Within DFT-PBEsol, the V_Si^{×} defect (site 4 of 4) in elemental silicon [P-1] (supercell of 32 atoms) is found to have a mean radial shift ⟨Δr⟩ of the defect's first neighbours (negative if inward) of -0.530 Å and a largest host-atom relaxation distance of 1.997 Å.

Within DFT-PBE, rock salt hafnium(III) nitride is found to have a DOS within ~0.4 eV of EF of 0.307 states/eV per atom.

Within DFT-PBE, monocalcium dialuminate [C2/c] is found to have a formation energy from the elements of -3.0 eV per atom. Experiment gives CaAl4O7 (C2/c) a formation enthalpy of -4023.8 kJ/mol (298 K).

Within DFT (LDA), a (100) slab of Co3PtPd2O6 (roughly 13 angstroms thick, using the ordered phase's crystallographic axes, outermost oxygen atoms replaced by selenium) is found to have a nearest-neighbor distance averaged over all atoms of 1.915 Å, a thickness excluding van der Waals radii of 13.61 Å and a nearest-neighbour distance from a substitution site to the rest of the slab of 2.221 Å.

The (110) face of zinc blende gallium monoarsenide (6.1 Å thick film) was studied in DFT-r2SCAN, where its nearest-neighbor distance averaged over all atoms equals 2.441 Å, its distance between the top and bottom atomic planes of the slab equals 4.471 Å and its separation of the closest pair of atoms equals 2.426 Å.

The (11-20) surface of Sn2SSe [R-3m] (6.2 Å film) was studied in DFT-PBEsol, where its work function Φ equals 4.2 eV.

Within DFT-PBE, HfVSi4 [Amm2] is found to have a DOS within ~0.2 eV of EF of 0.610 states/eV per atom.

Within DFT-PBE, TiHfN2 [P4/nmm] is found to have a C33 of 509.5 GPa, a C44 of 132.0 GPa, a Poisson's ratio (Hill) of 0.238, an aggregate compressional wave velocity VP of 6.964 km s⁻¹, a shear sound speed (polycrystalline) of 4.083 km s⁻¹ and a Debye temperature from elastic wave velocities of 610.1 K.